DFT results

crystal	space group	system	theory	remark	formation energy with Fermi level at valence band top (charge +1) [eV]	formation energy with Fermi level at valence band top (charge 0) [eV]
Ti2Ir2BiAs	Pm	Te on As's site, site 1b at 0.62 0.5 0.39, in the growth that favours it most	r2SCAN with HSE06 band edges	further charges may be stable	-0.50	0.67